First-principles data

| Crystal | Symmetry | Method | E_f [eV/atom] |
|---|---|---|---|
| In4TeSeS2 | Cm, No. 8 | PBE+D3(BJ) | -0.46 |
| WNbTa2O8 | P-1, No. 2 | DFT (PBEsol) | -2.46 |